Crystal; Case; Functional; Remark; Result
a Si dangling bond (backed by two Si and one O) with added H near the interface of HfO2 on Si(001); 0.6 Å into the Si from interface 2, the lower (001) face of Si against HfO2; HISS; "one site in one model; a lower structure may be missing; the same calculation in HSE06 missed its lab check"; energy of the passivation reaction with respect to free H2 molecules, for a Fermi level at the center of the Si bandgap (negative values exothermic) -1.39 eV
gas-phase dissociative ionization e⁻ + RhCp(CO)(OH2) → Rh(CO)(OH2)⁺ + Cp + 2 e⁻; -; ωB97M-V//ωB97X-D3(BJ); "not checked against measurements; a ground state's spin is unsure"; thermochemical onset at 0 K 9.71 eV